Simulation summary

NV⁻ in diamond at (0, 0, +1)% strain, 0.8% ¹³C by VASP (PBE) and PyCCE → Fermi contact hyperfine coupling a of ¹³C at C1 95.6 MHz, number of nuclear quantum memories per colour centre 0.237, inhomogeneous spin coherence time 2.98 µs